Simulation summary

## BaMgAl2Si in Imm2, orthorhombic, neutral Ba vacancy (V_Ba), 25-atom cell
HSE06 results
electronic density of states near the Fermi level (within about 0.4 eV): 0.238 states/eV per atom

## Sc6O5 in C2/m, monoclinic, substitutional F impurity at the O site (F_O) (site 3 of 3), 1 in 15
HSE06 results
electronic density of states near the Fermi level (within about 0.4 eV): 0.349 states/eV per atom

## TaFe2Sn in Fm-3m, cubic, neutral Sn vacancy (V_Sn), 32-atom cell
PBEsol results
remark: not the ground state
electronic density of states near the Fermi level (within about 0.4 eV): 0.674 states/eV per atom
spin polarization near the Fermi level: 43.42 %
net magnetic moment of the simulation cell (spin only): 4.031 μB
maximum spin magnetic moment on a single atom: 0.493 μB

## 4H-NbSe2 in P-6m2, Te substituting for Se (site 3 of 4), 1 in 24
r²SCAN+D3(BJ) results
electronic density of states near the Fermi level (within about 0.4 eV): 0.726 states/eV per atom

## LaV2Si2C in P4/mmm, tetragonal, neutral native Si interstitial (Si_i), 24-atom cell
optB86b-vdW results
electronic density of states near the Fermi level (within about 0.4 eV): 0.647 states/eV per atom

## Mn2Rh9Cu in P4/mmm, tetragonal, neutral Rh vacancy (V_Rh) (site 3 of 4), 48-atom cell
PBEsol results
electronic density of states near the Fermi level (within about 0.4 eV): 1.240 states/eV per atom
spin polarization near the Fermi level: 25.53 %
maximum spin magnetic moment on a single atom: 2.600 μB

## PtAu3Ag4 in P-1, triclinic, neutral Pt vacancy (V_Pt), 32-atom cell
PBEsol results
electronic density of states near the Fermi level (within about 0.4 eV): 0.331 states/eV per atom

## MgSc2Ir in Fm-3m, cubic, substitutional Hf impurity at the Sc site (Hf_Sc), 1 in 16
r2SCAN results
electronic density of states near the Fermi level (within about 0.4 eV): 0.614 states/eV per atom

## Y2RhCoC in P4/mmm, tetragonal
r²SCAN+rVV10 results
electronic density of states near the Fermi level (within about 0.4 eV): 0.597 states/eV per atom

## gamma-Nb4N3 in I4/mmm, tetragonal, substitutional Cl impurity at the N site (Cl_N) (site 1 of 2), 1 in 15
PBEsol results
electronic density of states near the Fermi level (within about 0.4 eV): 0.413 states/eV per atom

## PtCoCu2 in I-4m2
PBEsol results
electronic density of states near the Fermi level (within about 0.4 eV): 0.982 states/eV per atom
spin polarization near the Fermi level: -63.82 %
Hill shear modulus: 72.25 GPa
E_VRH: 194.4 GPa
maximum spin magnetic moment on a single atom: 1.739 μB
ΔE_mix vs. I4/mmm PtCu3 and I4/mmm PtCo3: 97.86 meV atom⁻¹

## Zr5AlC2 in P-6m2, hexagonal, substitutional Pb impurity at the Al site (Pb_Al), 1 in 4
r2SCAN results
electronic density of states near the Fermi level (within about 0.4 eV): 0.477 states/eV per atom